First-principles data

Compound; Symmetry; System; lab value; Functional; Remark; Result
(010)-oriented LuWO4 surface; P2/c; thickness t = 16.4 Å; -; HSE03; -; calculated electronic band gap 0.0 eV
α-RuP4; P21/c; -; band gap = 0.38 eV (r, CdP4 type, powder, 300 to 500 K, thermal gap, twice the resistivity activation energy, resistivity vs temperature); HSEsol; -; calculated min. direct gap 1.580 eV
Sc2TeSe; P63/mmc; Cl(Te), substitution level 1/8; -; r2SCAN+SOC; -; density of states N(E) averaged over approximately E_F ± 0.4 eV 0.506 states/eV per atom
Ge3Si6C; Imm2; neutral V(Si) (site 4 of 6), relative to the pure elements, supercell of 50 atoms; -; hybrid DFT (HSE06); doubtful: it includes the strain energy of another functional's geometry; E_f 2.2 eV